DFT results

formula  system  functional  remark  diagonal component of the surface stress tensor along the 5.34 Å cell edge (tension positive) [N/m]  surface stress in the in-plane direction orthogonal to the 5.34 Å edge of the surface cell (positive values tensile) [N/m]  absolute shear surface stress along the 5.34 Å lattice vector [N/m]
a free-standing (112) film of 6 cation layers cut from anatase (I41/amd) TiO2  with 3 H2O taken up on each face per 29 Å² cell  r2SCAN+rVV10  not checked against measurements  -0.17  0.69  0.03